Computed values

Calculations on monolayer ZrS2 on a polar monolayer of α-In2Se3-type Ga2Se3 (1×1 on 1×1 cells, the polar layer strained to fit, as the polar layer's dipole switches from away from ZrS2 to toward it) with optB86b-vdW (remark: not checked against measurements; rough, as the gap is nearly or fully closed) yield a shift of the electrostatic potential in the vacuum above relative to that in the vacuum below of 1.598 V.

Calculations on ML ZrS2 atop polar ML CuBiP2S6 (√3×√3 on 1×1 cells, rotated by 30°, the polar layer strained to fit, as the polar layer's dipole switches from away from ZrS2 to toward it) with HSE06-D3(BJ) on r2SCAN+rVV10 geometries (remark: not checked against measurements) yield a shift of the electrostatic potential in the vacuum above relative to that in the vacuum below of 0.667 V.